{"compound": "Co3NiSi8", "space_group": "Pm-3m", "method": "DFT (PBE)", "density of states within about 0.4 eV of the Fermi energy [states/eV per atom]": 0.283}